GAM predicts that a neutral Sn vacancy (site 2 of 3) in InAuNiSn (P3m1) (36-atom cell, from the pure elements) (remark: doubtful: it includes the strain energy of another functional's geometry) has an E_form of 0.87 eV.

DFT-PBEsol predicts that a neutral S-on-Se antisite (S_Se) in ordered ScSe0.25S0.75 (Cmmm, No. 65) (pure-element reservoirs, 32-atom supercell) has an E_form of -0.57 eV.

SevenNet-l3i5 (machine-learned potential) predicts that a neutral C-site vacancy (V_C) in scandium manganese iron carbide ScMnFe2C (P4/mmm, No. 123) (pure-element reservoirs, 40-atom supercell) has an E_form of 0.99 eV.

vdW-DF2 gives a neutral Al-on-Sc antisite (Al_Sc) in scandium aluminum oxide Sc3AlO (Pm-3m, No. 221) (pure-element reservoirs, 40-atom supercell) (remark: doubtful: it includes the strain energy of another functional's geometry) an E_form of 1.64 eV.

PET-OMAD-S (machine-learned potential) gives a neutral Hf-site vacancy (V_Hf) in magnesium hafnium nitride MgHf4N5 (I4/m, No. 87) (pure-element reservoirs, 30-atom supercell) an E_form of 3.09 eV.

BEEF-vdW predicts that a neutral B-site vacancy (V_B) in magnesium rhodium palladium boride MgRh2PdB (P4/mmm, No. 123) (pure-element reservoirs, 30-atom supercell) (remark: doubtful: it includes the strain energy of another functional's geometry) has an E_form of 0.81 eV.

BEEF-vdW predicts that a neutral Pb-site vacancy (V_Pb) (site 1 of 3) in Pb3Sn3Se2Te4 (Cm, No. 8) (pure-element reservoirs, 36-atom supercell) (remark: doubtful: it includes the strain energy of another functional's geometry) has an E_form of 1.12 eV.

DFT-r2SCAN gives a neutral Sc-on-Rh antisite in YScRhNi (F-43m) (32-atom cell, from the pure elements) an E_form of 2.89 eV.

r2SCAN+SOC predicts that a neutral Ir-site vacancy (V_Ir) (8-fold site) in intermetallic Ir3RhIn4 (I4/mmm, No. 139) (pure-element reservoirs, 32-atom supercell) (remark: doubtful: it includes the strain energy of another functional's geometry) has an E_form of -0.11 eV.

DFT-r2SCAN gives a neutral Mg-on-Ba antisite (Mg_Ba) (13-fold site) in intermetallic Ba4MgIn (P4/mmm, No. 123) (pure-element reservoirs, 24-atom supercell) an E_form of 0.87 eV.

DFT-HSE06 gives a neutral Ni-site vacancy (V_Ni) in ordered Hf0.5Zr0.5Ni2 (F-43m, No. 216) (pure-element reservoirs, 24-atom supercell) (remark: doubtful: it includes the strain energy of another functional's geometry) an E_form of 2.34 eV.

DFT-PBEsol gives a neutral Pd-on-Fe antisite (Pd_Fe) in intermetallic Fe2Pd3Ni3 (Pmmm, No. 47) (pure-element reservoirs, 32-atom supercell) an E_form of 0.26 eV.

DFT-r2SCAN gives a neutral Nb-site vacancy (V_Nb) in barium manganese niobium oxide Ba3MnNb2O9 (P-3m1, No. 164) (pure-element reservoirs, 30-atom supercell) (remark: doubtful) an E_form of 8.87 eV.

r2SCAN+SOC gives a neutral As interstitial in La8AsTe4S3 (R-3m) (32-atom cell, from the pure elements) (remark: doubtful: it includes the strain energy of another functional's geometry) an E_form of 2.04 eV.

DFT-r2SCAN gives a neutral Ga-on-Cr antisite (Ga_Cr) in intermetallic CrGa3 (P42/mnm, No. 136) (32-atom cell, Ga-rich growth conditions) an E_form of 1.79 eV.

rev-vdW-DF2 gives a neutral Ta-site vacancy (V_Ta) (site 3 of 3) in Ta3WS7Se (Cm, No. 8) (pure-element reservoirs, 36-atom supercell) (remark: doubtful: it includes the strain energy of another functional's geometry) an E_form of 5.71 eV.